Calculated properties

formula & symmetry & system & theory & computed HOMO-LUMO gap [eV] \\
\hline
GaAlP2 & P-4m2 & neutral V_Ga defect, 32-atom supercell & DFT (r2SCAN) & 0.034 \\